First-principles data

When the reaction F* + MoCl5 → Cl* + MoFCl4 on amorphous SiO2 slab terminated by 4.1 F per nm² (A = 1.45 nm², P = 10 Pa) is calculated with transition-state theory on HSE06-D3(BJ)//r2SCAN+rVV10 (remark: r2SCAN+rVV10 missed its lab check on sticking probabilities; one patch of a glass that a learned potential made; the slab has a lower form), the activation energy of the reaction from the adsorbed state, from the local Arrhenius slope at 250 °C is 1.32 eV, the log10 of the rate constant from the adsorbed state in s⁻¹ at 250 °C is -0.8, the log10(k_rev/s⁻¹) at 250 °C is 7.4 and the lg of the reactive collision probability at the surface at 250 °C is -10.5. When the reaction C3H7Cl2Si* + H2 → C3H8Cl2Si + H* at a full inhibitor layer of trichloro(propyl)silane (bound by Si(nPr)Cl3 + H* → SiC3H7Cl2* + HCl; 2.6 per nm²) on amorphous Si3N4 with 4.3 NH2 and 4.3 NH per nm² (1.16 nm² cell, gas at 10 Pa) is calculated with transition-state theory on ωB97M-V//r2SCAN+rVV10 (remark: r2SCAN+rVV10 missed its lab check on layers' densities and losses; a higher saddle may lie on the way; its edge-sharing tetrahedra may be unusually reactive; one patch of a glass that a learned potential made; the slab has a lower form), the activation energy of the reaction from the adsorbed state, from the local Arrhenius slope at 250 °C is 2.19 eV, the log10 of the rate constant from the adsorbed state in s⁻¹ at 250 °C is -11.1, the log10(k_rev/s⁻¹) at 250 °C is -1.8 and the lg of the reactive collision probability at the surface at 250 °C is -23.9. We ran transition-state theory on r2SCAN+rVV10 on the reaction OH* + pyrrole → NC4H4* + H2O on amorphous Al2O3 with 7.2 OH per 100 Å² of surface (A = 1.11 nm², P = 10 Pa) (remark: this method missed its lab check on sticking probabilities; includes a surface proton's move; one patch of a glass that a learned potential made; other bonds change too; the slab has a lower form) and found that its activation energy of the reaction from the adsorbed state, from the local Arrhenius slope at 250 °C is 0.90 eV, its log10 A (s⁻¹), reaction from the adsorbed state, 250 °C is 11.5 and its log10 of the rate constant from the adsorbed state in s⁻¹ at 250 °C is 2.8. We ran transition-state theory on r2SCAN+rVV10 on the reaction EtI → I* + C2H5* (EtI = iodoethane) on amorphous HfO2 with 6.7 OH per 100 Å² of surface (A = 1.19 nm², P = 10 Pa) (remark: this method missed its lab check on sticking probabilities; one patch of a glass that a learned potential made; with estimated vibrations) and found that its activation energy of the reaction from the adsorbed state, from the local Arrhenius slope at 250 °C is 1.06 eV, its log10 A (s⁻¹), reaction from the adsorbed state, 250 °C is 12.8, its log10 of the rate constant from the adsorbed state in s⁻¹ at 250 °C is 2.6, its log10(k_rev/s⁻¹) at 250 °C is -2.8 and its log10 of the forward rate per site in s⁻¹ at 250 °C, ignoring the reverse reaction is -2.4. We ran transition-state theory on rev-vdW-DF2//r2SCAN+rVV10 on the reaction HfCl4 → HfCl3* + Cl* at a full inhibitor layer of aniline (bound by aniline → C6H6N* + ½ H2; 1.9 per nm²), less one molecule per cell, on bare Ru(0001) slab (A = 1.57 nm², P = 10 Pa) (remark: not checked against measurements; with estimated vibrations) and found that its activation energy of the reaction from the adsorbed state, from the local Arrhenius slope at 250 °C is 0.63 eV, its log10 of the rate constant from the adsorbed state in s⁻¹ at 250 °C is 7.0, its log10(k_rev/s⁻¹) at 250 °C is 11.1 and its log10 of the forward rate per site in s⁻¹ at 250 °C, ignoring the reverse reaction is 4.1. We ran transition-state theory on optB88-vdW//r2SCAN+rVV10 on the reaction BuNH2 → C4H10N* + H* (by C-H scission; BuNH2 = butylamine) on bare W(110) slab (A = 1.13 nm², P = 10 Pa) (remark: r2SCAN+rVV10 missed its lab check on sticking probabilities) and found that its activation energy of the reaction from the adsorbed state, from the local Arrhenius slope at 250 °C is 0.54 eV, its log10 of the rate constant from the adsorbed state in s⁻¹ at 250 °C is 7.1, its log10(k_rev/s⁻¹) at 250 °C is 3.1 and its lg of the reactive collision probability at the surface at 250 °C is 0.0. When the reaction Ru(EtCp)2 → C14H17Ru* + H* (by C-H scission; Ru(EtCp)2 = bis(ethylcyclopentadienyl)ruthenium) on bare Cu(111) (0.88 nm² cell, gas at 10 Pa) is calculated with transition-state theory on rev-vdW-DF2//r2SCAN+rVV10 (remark: this method missed its lab check on sticking probabilities; crowded by its periodic images; with estimated vibrations), the activation energy of the reaction from the adsorbed state, from the local Arrhenius slope at 250 °C is 1.05 eV, the log10 of the rate constant from the adsorbed state in s⁻¹ at 250 °C is 2.2, the log10(k_rev/s⁻¹) at 250 °C is 5.6 and the lg of the reactive collision probability at the surface at 250 °C is -6.5. When the reaction F* + aniline → NHPh* + HF on TiN(111), with a full layer of F in the places of the next N (0.93 nm² cell, gas at 10 Pa) is calculated with transition-state theory on optB88-vdW//r2SCAN+rVV10 (remark: r2SCAN+rVV10 missed its lab check on sticking probabilities), the activation energy of the reaction from the adsorbed state, from the local Arrhenius slope at 250 °C is 2.41 eV, the log10 of the rate constant from the adsorbed state in s⁻¹ at 250 °C is -11.9, the log10(k_rev/s⁻¹) at 250 °C is 1.5 and the lg of the reactive collision probability at the surface at 250 °C is -23.3.